1. VPd3/6H-SiC (000-1) interface: r²SCAN specific interfacial energy 0.93 J/m2